Computed values

1. CdGaAlSTeSe₂ (space group P1, no. 1): HSE (remark: doubtful: it includes the strain energy of another functional's geometry) energy of mixing from CdGaAlSSe3 and CdGaAlSTe3 in the P1 structure 7.310 meV/atom